Computed values

We ran r²SCAN+rVV10 on a Cl atom (bonded to Mo; Cl-Mo 2.31 Å) of intact adsorbed MoO2Cl2 on AlN(10-10), with one NH2 on each top Al and one H on each top N (coverage 1.08 per nm²) and found that its height above the topmost non-hydrogen atom of the adsorbate-free surface is 3.0 Å.

When the etch step (*O)3SiF + HCl(g) → (*O)2SiClF + *OH (HCl breaking the Si-O back bond) on (10-10) α-quartz SiO2 bearing 7.6 vicinal OH groups per nm² (simulation cell of 1.31 nm²) is calculated with HSE06-D3(BJ)//r²SCAN+rVV10 with a CCSD(T) cluster correction (remark: r2SCAN+rVV10 missed its lab check on barriers), the activation barrier relative to the adsorbed reactants is 2.32 eV, the E(TS) − E(separated reactants) is 1.83 eV and the reverse activation energy is 1.50 eV.

We ran rev-vdW-DF2 on the surface reaction Si2H6(ad) → SiH3SiH2(ad) + H(ad) on the Si termination of C54-TiSi2(111) in the presence of 15.4 preadsorbed F atoms per nm² (in-plane cell area 1.36 nm²) (remark: this method missed its lab check on clean surfaces' barriers; the layer has a lower arrangement that the search missed; the surface itself rearranges; counts from the reactant's rearranged layer; the top may be too high, as its layer is in a higher form than the reactant's; may include a further rebuilding of the surface; it binds differently on the clean surface) and found that its E_TS(covered) − E_TS(clean), both relative to the gas phase is 1.80 eV.

We ran RPBE//rev-vdW-DF2 on the reaction Ni(iPr-dad)2* → Ni(iPr-dad)* + iPr-dad* on Al/Ni-terminated NiAl(110) precovered with 21.9 Ni per nm² (1.64 nm² cell, iPr-dad: 1,4-diisopropyl-1,4-diazabutadiene) (remark: the barrier may be far too high, as the path may not begin at the reactant's lowest pose; may include the slab's own magnetism; the program warned about an electronic state; DFT didn't follow the whole path) and found that its apparent activation energy relative to the gas-phase reactant is 1.26 eV.

When cleavage along the (110) plane of cubic CdS [F-43m, no. 216] (interlayer spacing 2.08 Å at the cut, mixed Cd/S termination on both faces) is calculated with r2SCAN meta-GGA (remark: not checked against measurements), the Griffith work of fracture after relaxation in a 1×1 in-plane cell (both fracture surfaces together) is 0.935 J/m2, the unrelaxed work of separation (both surfaces combined) is 1.451 J/m2, the maximum traction under rigid separation is 9.86 GPa, the displacement jump at peak traction is 0.56 Å and the rigid W_sep per broken bond is 1.11 eV.

When CH2 adsorbed on Ru(0001) already carrying 2.9 PF3 adsorbates per square nanometre (in-plane cell area 1.02 nm²) is calculated with RPBE//rev-vdW-DF2 (remark: the same calculation in rev-vdW-DF2 missed its lab check on clean surfaces), the formation energy (reference species: CH4(g), H2(g)) is 1.05 eV and the ΔΔE_ads vs. clean surface (positive = weaker binding) is 0.11 eV.

When H2 adsorbed on (111)-oriented, Ni/Si-terminated NiSi after prior adsorption of 6.9 Cl atoms per nm² (in-plane cell area 1.16 nm²) is calculated with optB88-vdW//rev-vdW-DF2 (remark: the same calculation in rev-vdW-DF2 missed its lab check on clean surfaces), the ΔE_ads (negative for stable adsorption) is -0.10 eV and the ΔΔE_ads vs. clean surface (positive = weaker binding) is -0.02 eV.

We ran LC-ωPBE-D3(BJ)/SMD//B3LYP-D4 on the aqueous reaction Si(CH3)3(OSi(OH)3) + HF → Si(OH)(CH3)3 + SiF(OH)3 (undissociated molecules at 1 mol/L in pure water, no explicit solvent) (remark: checked against only a few measurements; the continuum hydrates HF too weakly) and found that its free energy of reaction ΔG_r (T = 25 °C) is -24.6 kJ/mol.

When Si2H6 adsorbed on Si-terminated TaSi2(10-12) precovered with 9.2 Cl per nm² (1.53 nm² cell) is calculated with optB88-vdW//rev-vdW-DF2 (remark: the same calculation in rev-vdW-DF2 missed its lab check on clean surfaces; the surface itself rearranges; the layer rearranges into a lower form than its reference; it may split as it lands; may include a further rebuilding of the surface; the layer is metastable), the ΔE_ads (negative for stable adsorption) is -0.39 eV.

We ran r2SCAN meta-GGA on an O atom (bonded to 3 In and 1 Ga; 2.94 Å from the defect) at interstitial H (charge -1; as H on metal; nearest metals In at 1.8 Å, Ga at 2.5 Å, Zn at 2.7 Å, In at 3.0 Å and Ga at 3.1 Å) in amorphous 3:2:1 indium-gallium-zinc oxide (remark: not checked against measurements; a learned potential made the glass; usually not the lowest form at this charge; without the cell's charged background, about 0.2 eV higher per unit of positive charge; with the core hole its sign may differ) and found that its initial-state oxygen 1s core-electron binding energy minus its mean value in the film without defects is 0.09 eV and its initial-state chemical shift of the O 1s XPS binding energy from the same atom's defect-free value is -0.22 eV.

When a substitutional S impurity next to a substitutional Si impurity (SC–SiC) in cubic diamond (C) (charge -1, spin 1/2, about Cs symmetry, nucleus: C with 3 C at 1.50 Å and 1 S at 1.97 Å, with the most spin) is calculated with HSE06 hybrid DFT, the ¹³C isotropic hyperfine parameter a_iso is 207 MHz, the ¹³C anisotropic hyperfine parameter b (A∥ = a + 2b) is 40.2 MHz, the integrated spin magnetization in the atom's Voronoi volume is 0.345 electrons, the spin-up minus spin-down s occupation in the atom's PAW sphere is 0.034 electrons and the l = 1 component of the spin population in the atom's PAW sphere is 0.220 electrons.

We ran r2SCAN meta-GGA on an In atom (with a share of the trapped electrons; neighbours O at 2.09, 2.14, 2.15 and 2.20 Å; nearest metal In at 2.77 Å; 5.42 Å from the defect) at interstitial H (charge -1; as a hydroxyl; nearest metals Ga at 2.5 Å, Ga at 2.5 Å, In at 2.6 Å, In at 2.7 Å and In at 2.8 Å) in amorphous 4:1:1 indium-gallium-zinc oxide (remark: a learned potential made the glass; the structure isn't a minimum in HSE06; metals trap two of the electrons, and in HSE06 such forms are almost never as stable as charge +1) and found that its change in s-orbital occupation in the atomic sphere relative to the same atom in the defect-free structure is 0.07.